{"formula": "trigonal Mo4Se5Te3", "sg": "No. 156", "xc": "PET-MAD-S 1.6+D3(BJ) (machine-learned potential)", "bulk modulus [GPa]": 41}
{"formula": "rhombohedral NbLi2AsO6", "sg": "No. 146", "xc": "SevenNet-0 (machine-learned potential)", "bulk modulus [GPa]": 72}
{"formula": "Sr2TiMnO6", "sg": "P4/mmm", "xc": "DFT (LDA)", "remark": "not the ground state", "bulk modulus [GPa]": 204}
{"formula": "hexagonal VSiC2", "sg": "No. 186", "xc": "SevenNet-l3i5 (machine-learned potential)", "bulk modulus [GPa]": 234}
{"formula": "monoclinic MnCdSe2", "sg": "No. 6", "xc": "PET-OMat-S (machine-learned potential)", "bulk modulus [GPa]": 46}
{"formula": "tetragonal Ti2PbSrO6", "sg": "No. 123", "xc": "DFT-PBEsol", "bulk modulus [GPa]": 188}
{"formula": "rock-salt titanium(IV) carbide", "xc": "WC", "bulk modulus [GPa]": 268, "observed": "bulk modulus 242 GPa (rock-salt)"}
{"formula": "rhombohedral Pb5C4Ge", "sg": "No. 160", "xc": "PET-MAD-S 1.6 (machine-learned potential)", "bulk modulus [GPa]": 68}